DFT results

MACE-MPA-0 (machine-learned potential) run on Th2PdAu3 (space group P-6m2) finished: volume = 23 Å³ per atom
PBE0 run on Mg₄GeSiO₈ (space group F4̄3m) finished: theoretical smallest direct gap = 6.598 eV
DFT (LDA) run on LaAu (space group Cmcm) finished: density of states within about 0.2 eV of the Fermi level = 0.756 states/eV per atom, mean Fermi velocity = 4.327 10⁵ m/s
DFT (PBEsol) run on ZrTaMoSi₆ (space group P2) finished: volume = 15 Å³ per atom
DFT (PBE) run on TiCoAg2Al2 (space group Amm2) finished: density of states within about 0.2 eV of the Fermi level = 0.605 states/eV per atom
HSE06@PBE run on MoTe₄Br, free-standing 2D crystal finished: ionization energy = 5.3 eV
DFT (PBE) run on InGaAl₂N₄ (space group Cm), biaxially strained by +2% in the (001) plane finished: volume = 13 Å³ per atom
DFT (PBE) run on KLaHf₂O₆ (space group Pmm2) finished: theoretical band gap = 3.5 eV